formula, case, method, remark, result
a Si dangling bond (backed by three Si) near the interface of HfO2 on Si(001), "0.7 Å into the Si from interface 2, the lower (001) face of Si against HfO2, total charge -1, reaction: Si-H + H in a bond of the channel → bare Si + H2", HISS, "one path at one site in one model; only one step of a longer route, starting from an intermediate; the same calculation in HSE06 missed its lab check", "energy of the initial state relative to the neutral dangling bond alone, H2 in the gas and an electron at the conduction edge of Si -1.03 eV; energy of the transition state relative to the neutral dangling bond alone, H2 in the gas and an electron at the conduction edge of Si 0.08 eV"
a Si dangling bond (backed by three Si) near the interface of HfSiO4 on Si(001), "0.5 Å into the Si from interface 2, the lower (001) face of Si against HfSiO4, total charge -1, reaction: Si-H + H in a bond of the channel → bare Si + H2", HSE06 hybrid DFT, one path at one site in one model; the bonds that change differ from those named; this method missed its lab check, "energy of the initial state relative to the neutral dangling bond alone, H2 in the gas and an electron at the conduction edge of Si -0.38 eV; energy of the transition state relative to the neutral dangling bond alone, H2 in the gas and an electron at the conduction edge of Si 0.96 eV; energy of the final state relative to the neutral dangling bond alone, H2 in the gas and an electron at the conduction edge of Si -0.04 eV"